DFT results

| formula | case | theory | remark | result |
|---|---|---|---|---|
| bare W(110) surface | reaction Hf(NMe2)4 → Hf(NMe2)3* + NMe2* (Hf(NMe2)4 = tetrakis(dimethylamido)hafnium) at a full inhibitor layer of butyl(dimethylamino)dimethylsilane (bound by SiMe2(nBu)(NMe2) → SiC8H20N* + ½ H2; 2.0 per nm²), 1.48 nm² periodic slab model | optB88-vdW//r²SCAN+rVV10 | not checked against measurements | ETS relative to the separated reactants 1.63 eV; reaction barrier from the adsorbed state 2.84 eV; increase in TS energy caused by the inhibitor, relative to the uninhibited surface, each at its best site 4.60 eV |
| bare Mo(110) surface | reaction MoO2Cl2 → MoOCl2* + O* at a full inhibitor layer of butylamine (bound by BuNH2 → C4H10N* + ½ H2; 5.9 per nm²), less one molecule per cell,, 1.54 nm² periodic slab model | rev-vdW-DF2//r²SCAN+rVV10 | not checked against measurements; the top may be a constrained point on the way into the layer | ETS relative to the separated reactants -0.51 eV; increase in TS energy caused by the inhibitor, relative to the uninhibited surface, each at its best site 4.13 eV |
| bare Cu(111) surface | reaction C3H7Cl2Si* + H2O → C3H8Cl2Si + OH* at a full inhibitor layer of trichloro(propyl)silane (bound by Si(nPr)Cl3 → SiC3H7Cl2* + Cl*; 2.0 per nm²), 1.48 nm² periodic slab model | rev-vdW-DF2//r²SCAN+rVV10 | r2SCAN+rVV10 missed its lab check on layers' densities and losses | ETS relative to the separated reactants 0.93 eV; energy change of reaction from isolated reactants to adsorbed products 0.19 eV; ΔE, separated reactants → separated products 0.86 eV; desorption energy of the gaseous by-product 0.67 eV |
| amorphous Al2O3 with 7.2 OH per nm² | reaction O-H* + MoOCl4 → O-MoOCl3* + HCl at a full inhibitor layer of (dimethylamino)trimethylsilane (bound by SiMe3(NMe2) + H* → SiC3H9* + C2H7N; 2.7 per nm²), less one molecule per cell,, 1.11 nm² cell | r²SCAN+rVV10 | not checked against measurements; one patch of a glass that a learned potential made; the slab has a lower form | ETS relative to the separated reactants -0.72 eV; reaction barrier from the adsorbed state 0.12 eV; increase in TS energy caused by the inhibitor, relative to the uninhibited surface, each at its best site 0.55 eV; energy change of reaction from isolated reactants to adsorbed products -1.40 eV; ΔE, separated reactants → separated products -1.16 eV |
| (0001) surface of β-Si₃N₄ with 6.0 OH and 6.0 NH groups per square nanometre | reaction O-[C4H12NSi]* + Ru(EtCp)2 → O-Ru(EtCp)* + [C4H12NSi]EtCp (Ru(EtCp)2 = bis(ethylcyclopentadienyl)ruthenium) at a full inhibitor layer of bis(dimethylamino)dimethylsilane (bound by SiMe2(NMe2)2 + H* → SiC4H12N* + C2H7N; 2.0 per nm²), less one molecule per cell,, 1.50 nm² periodic slab model | r²SCAN+rVV10 | not checked against measurements; from a constrained structure, not a true saddle; the slab has a lower form | ETS relative to the separated reactants 5.07 eV; reaction barrier from the adsorbed state 6.22 eV |
| amorphous SiO2 with 4.1 OH per nm² | reaction O-H* + CoCp2 → O-Co(C5H5)* + CpH (CoCp2 = bis(cyclopentadienyl)cobalt) at a full inhibitor layer of (dimethylamino)trimethylsilane (bound by SiMe3(NMe2) + H* → SiC3H9* + C2H7N; 2.8 per nm²), 1.45 nm² cell | r²SCAN+rVV10 | not checked against measurements; a higher saddle may lie on the way; from a constrained structure, not a true saddle; one patch of a glass that a learned potential made; the slab has a lower form | ETS relative to the separated reactants 2.42 eV; reaction barrier from the adsorbed state 2.94 eV; increase in TS energy caused by the inhibitor, relative to the uninhibited surface, each at its best site 2.40 eV |
| bare TiN(100) | reaction Ru(chd)(CO)3 → C9H7O3Ru* + H* (by C-H scission, on the surface's metal atoms; Ru(chd)(CO)3 = tricarbonyl(1,3-cyclohexadiene)ruthenium) at a full inhibitor layer of butanal (bound by butanal → C4H7O* + ½ H2; 5.6 per nm²), less one molecule per cell,, 1.78 nm² cell | optB88-vdW//r²SCAN+rVV10 | not checked against measurements; its electronic state is in doubt | ETS relative to the separated reactants 1.47 eV; reaction barrier from the adsorbed state 2.23 eV; increase in TS energy caused by the inhibitor, relative to the uninhibited surface, each at its best site 1.63 eV |
| amorphous HfO2 with 6.7 OH per nm² | reaction O-H* + HfCp(NMe2)3 → O-Hf(NMe2)3* + CpH (HfCp(NMe2)3 = (cyclopentadienyl)tris(dimethylamido)hafnium), 1.19 nm² cell | rev-vdW-DF2//r²SCAN+rVV10 | r2SCAN+rVV10 missed its lab check on barriers; a higher saddle may lie on the way; crowded by its periodic images; one patch of a glass that a learned potential made; other bonds change too | ETS relative to the separated reactants -0.42 eV |
| bare Ru(0001) | reaction RuCpEt(CO)2 → C9H9O2Ru* + H* (by C-H scission; RuCpEt(CO)2 = dicarbonyl(cyclopentadienyl)(ethyl)ruthenium) at a full inhibitor layer of acetic acid (bound by AcOH → C2H3O2* + ½ H2; 7.6 per nm²), 1.57 nm² cell | rev-vdW-DF2//r²SCAN+rVV10 | not checked against measurements; from a constrained structure, not a true saddle; the inhibitors move aside, over an unknown barrier | ETS relative to the separated reactants 3.46 eV; reaction barrier from the adsorbed state 3.85 eV; increase in TS energy caused by the inhibitor, relative to the uninhibited surface, each at its best site 5.98 eV |
| a-MoO₃ with 4.1 OH/nm² (Mo native oxide model) | reaction O-H* + HfCp(OMe)3 → O-Hf(OMe)3* + CpH (HfCp(OMe)3 = (cyclopentadienyl)trimethoxohafnium), 1.46 nm² periodic slab model | r²SCAN+rVV10 | this method missed its lab check on barriers; one patch of a glass that a learned potential made | ETS relative to the separated reactants -0.99 eV |
| amorphous TiO₂ with 4.1 OH/nm² | reaction MoCl5 → MoCl4* + Cl* at a full inhibitor layer of ethanol (bound by EtOH + OH* → C2H5O* + H2O; 4.1 per nm²), less one molecule per cell,, 1.46 nm² periodic slab model | rev-vdW-DF2//r²SCAN+rVV10 | not checked against measurements; from a constrained structure, not a true saddle; one patch of a glass that a learned potential made; the constraint may raise the top | ETS relative to the separated reactants -1.06 eV; reaction barrier from the adsorbed state 0.23 eV; increase in TS energy caused by the inhibitor, relative to the uninhibited surface, each at its best site 0.04 eV |
| hydroxylated monoclinic ZrO₂(1̄11) facet bearing 4.5 bridging OH groups per square nanometer | reaction O-H* + HfCl4 → O-HfCl3* + HCl at a full inhibitor layer of butylphosphonic acid (bound by BuPO3H2 + OH* → PC4H10O3* + H2O; 4.5 per nm²), 1.33 nm² periodic slab model | r²SCAN+rVV10 | not checked against measurements; from a constrained structure, not a true saddle; the reference layer relaxed to a lower form | ETS relative to the separated reactants 3.37 eV; reaction barrier from the adsorbed state 4.69 eV; increase in TS energy caused by the inhibitor, relative to the uninhibited surface, each at its best site 5.73 eV |